formula	case	functional	remark	result
an extra Ir atom in amorphous Hf2Si2O5N2	charge -1, mean over cells' lowest sites	DFT-r2SCAN	a learned potential made the glass	Ir Bader charge -0.47 e; spin moment of the whole cell (N↑ − N↓) 0.0 μB
interstitial Ir in amorphous Al2SiO5	charge state +2, averaged over the lowest-energy site in each cell	DFT-r2SCAN	a learned potential made the glass	Ir Bader charge 0.97 e; spin moment of the whole cell (N↑ − N↓) 1 μB
Ir(111) (clean surface)	surface Ir atom (bonded to 9 Ir, and to 2 C of the adsorbate; 0.2 Å above the adsorbate-free surface's top heavy atom) beside intact adsorbed (1,3-cyclohexadiene)(methylcyclopentadienyl)iridium, surface coverage 0.98 nm⁻²	r2SCAN on r2SCAN+rVV10 geometries	partly dissociated, with a bond stretched by over 18%	ground-state partial charge on Ir from Bader analysis 0.06 e; Bader charge of Ir with the core hole (hole charge included) -0.10 e
interstitial Ir in amorphous WO3	charge state +1, averaged over the lowest-energy site in each cell	DFT-r2SCAN	a learned potential made the glass; charge or spin leaves the guest in some cells; an electronic state is unsure	Ir Bader charge 1.43 e; spin moment of the whole cell (N↑ − N↓) 0.0 μB
interstitial Ir in amorphous ZrO2	charge state 0, averaged over cells	DFT-r2SCAN	a learned potential made the glass	Bader charge of Ir in the initial-state minimum before the hop 0.09 e; total spin moment at the initial state (IS) of the hop 1 μB; nearest-neighbour distance of Ir in the initial state of migration 1.98 Å; strain energy of the amorphous host at the initial state of the hop 1.60 eV
interstitial Ir in amorphous LaAlO3	charge state 0, averaged over the lowest-energy site in each cell	DFT-r2SCAN	a learned potential made the glass	Ir Bader charge -0.17 e; spin moment of the whole cell (N↑ − N↓) 1 μB
interstitial Ir in amorphous GeSe	charge state 0, averaged over cells	DFT-r2SCAN	a learned potential made the glass; charge or spin leaves the guest in some cells	Bader charge of Ir in the initial-state minimum before the hop -0.43 e; total spin moment at the initial state (IS) of the hop 1 μB; nearest-neighbour distance of Ir in the initial state of migration 2.38 Å; strain energy of the amorphous host at the initial state of the hop 2.16 eV